Simulation summary

MACE-MPA-0+D3(BJ) (machine-learned potential) predicts that SnGe2SiTe2S6 (space group P1) has a bulk modulus of 30 GPa.

r2SCAN+rVV10 gives the (0001) surface of NiCu2 (space group P-3m1) (6.1 Å film) an electron work function of 5.0 eV.

B3LYP gives a neutral Pb-on-Cd antisite defect (Pb_Cd) in K2CdPbO4 (space group #10) (32-atom cell) (remark: doubtful) a computed largest energy gap near the Fermi level of 1.580 eV.

rev-vdW-DF2 predicts that LaGaSe2 (space group #31) has a computed largest energy gap near the Fermi level of 1.585 eV and a computed energy gap between occupied and unoccupied states of 1.585 eV.

PET-OMat-S (machine-learned potential) gives Mn2Fe3Ge3 (space group #166) an isotropic shear modulus μ (Hill approximation) of 93.73 GPa, an isotropic Young's modulus in the Voigt–Reuss–Hill (VRH) scheme of 244.4 GPa, a highest Γ-point phonon frequency of the simulation cell of 307.4 1/cm, a mixing energy relative to Mn5Ge3 and Fe5Ge3 in the Im-3m structure of -19.07 meV per atom, a Hill-averaged Poisson ratio of 0.303 and a speed of sound (longitudinal, polycrystalline) of 6.141 km s⁻¹.

DFT-PBEsol predicts that Co4Ni (space group #71) has a formation enthalpy of 0.0 eV atom⁻¹.

DFT-HSE06 predicts that a neutral Cu vacancy (V_Cu) in PdCuZnAl (space group #99) (32-atom cell, from the pure elements) (remark: doubtful: it includes the strain energy of another functional's geometry) has a defect formation energy of 0.6 eV.

DFT-PBEsol gives Na replacing Nb (Na_Nb) in L12 NbRh3 (25% Na) a N(E) within ~0.4 eV of EF of 0.857 states/eV per atom.

r2SCAN+D3(BJ) predicts that the Ca5PdAg4(101) surface (space group #123) (10.6 Å film) has an electron work function of 3.2 eV.

revTPSS gives InGa2AlAs4 (space group #111) a computed largest energy gap near the Fermi level of 0.649 eV and a computed energy gap between occupied and unoccupied states of 0.649 eV.

rev-vdW-DF2 gives a neutral Cu-on-Al antisite (site 4 of 4) in CuAl7 (space group P4/mmm) (32-atom cell) a N(E) within ~0.4 eV of EF of 0.361 states/eV per atom.

DFT-PBEsol predicts that TaSi2C3 (space group #119) has a N(E) within ~0.4 eV of EF of 0.368 states/eV per atom.